MgAu(110) on top of Sb2S3(100) | r2SCAN+rVV10 with HSE06 band edges (remark: this method failed a lab check: a barrier's change between two metals on one substrate) | n-type Schottky barrier height: 0.349 eV | p-type Schottky barrier height: 1.44 eV
Ga(010) coating on Ta2O5(100) | r2SCAN+rVV10 with HSE06 band edges | n-type Schottky barrier height: 0.542 eV